Computed values

HSE06 hybrid DFT run on W on Ga's site with added H near the interface of amorphous Al2O3 on amorphous InGaZnO4, 2.4 Å into the amorphous InGaZnO4 from interface 1 (remark: one site in one model) finished: net spin polarization N↑ − N↓ in charge state +4 = 0.00 μ_B
HSE06 hybrid DFT run on carbon interstitial (C_i) in the vicinity of the SiO2–4H-SiC(1-100) interface, 1.1 Å into the amorphous SiO2 from interface 1, bonded to 1 C + 1 O at charge +2, bonded to 1 O + 2 Si at charge -2 (remark: one site in one model) finished: net spin polarization N↑ − N↓ in charge state 0 = 0.00 μ_B, distance from the C atom to its nearest bonded neighbor, O, in the 0 charge state = 1.261 Å, intrinsic atomic orbital (IAO) partial charge of C in charge state 0 = 0.32 e
HSE06 hybrid DFT run on an O vacancy with added 2 H near the interface of amorphous SiO2 on amorphous InGaZnO4, 2.2 Å into the amorphous InGaZnO4 from interface 1 (remark: one site in one model; the passivant doesn't stay bonded at the defect) finished: net spin polarization N↑ − N↓ in charge state +2 = 0.00 μ_B